hydroxylated α-cristobalite SiO₂(101) (single silanols, 4.9 OH/nm²), reaction O-BCl(OH)* + H2O → O-B(OH)2* + HCl (co-reactant's ligand exchange; following O-H* + BCl3 → O-BCl2* + HCl and then O-BCl2* + H2O → O-BCl(OH)* + HCl; the grafted B is bonded to one O of the surface), computational cell spanning 1.63 nm^2 by transition-state theory on HSE06-D3(BJ)//r2SCAN+rVV10 with a ωB97M-V cluster correction (remark: r2SCAN+rVV10 missed its lab check on barriers) -> log10 of the rate constant of crossing the barrier in s⁻¹ (from the adsorbed state, 300 °C) 7.9, log10 of the rate constant of crossing the barrier in s⁻¹ (from the adsorbed state, 400 °C) 8.5